DFT results

ordered Hf₀.₅Zr₀.₅IBrCl in C2, monoclinic / TM (remark: doubtful: it includes the strain energy of another functional's geometry) / energy of mixing from HfZrI4Cl2 and HfZrBr4Cl2 in the C2 structure: 1.731 meV/atom